Simulation summary

We ran r2SCAN on V_O+N near the a-Al₂O₃/ZnO(112̄0) interface (in the amorphous Al₂O₃, 0.5 Å away from interface 1) (remark: one site in one model; the glass itself may hold the carrier; the same calculation in HSE06 missed its lab check) and found that its ε(0/-1) − E_VBM, ZnO is 1.18 eV.